Computed values

Compound, Space group, System, Functional, Result
Zr4Mo4SiGe3, Pm, -, DFT-PBEsol, "mean density of states in a window of roughly ±0.4 eV centred on EF 0.479 states/eV per atom; polycrystalline shear modulus in the Voigt-Reuss-Hill approximation 98.51 GPa; Young's modulus (Voigt–Reuss–Hill average) 251.0 GPa; Poisson's ratio νH in the Hill approximation 0.274; polycrystalline longitudinal sound velocity 6.238 km/s; speed of sound (shear waves, polycrystal) 3.480 km/s"
Au8Zn2Mg, C2/m, same cell size and shape as Au8Zn2Ga, DFT (r2SCAN), mean density of states in a window of roughly ±0.4 eV centred on EF 0.257 states/eV per atom